DFT results

cubic BaSi₂ (P4₃32, no. 212), ε_biax = -2.4% in the (001) plane
functional: PET-OMat-S (machine-learned potential)
energy relative to the unstrained cell: 6.538 meV/atom
mean in-plane stress, positive in tension: -1.737 GPa